Calculated properties

amorphous SiO2 with 4.1 OH per nm², Si atom (in C4H11O3Si; bonded to 3 O, and to O of the surface) of the adsorbed product of the step O-Si(OEt)3* + H2O → O-Si(OH)(OEt)2* + EtOH (earlier: Si(OEt)4 binds at O-H and loses OEt as EtOH), coverage 0.69 per nm²; PBEsol ΔSCF on r2SCAN+rVV10 geometries (remark: not checked against measurements; one small patch, and a learned potential made the glass; the surface is metastable, as it has a lower form; the product may have lower forms); core-level Si 2p3/2 binding-energy shift (relative to Si bonded to 4 O in gaseous Si(OEt)4) 0.59 eV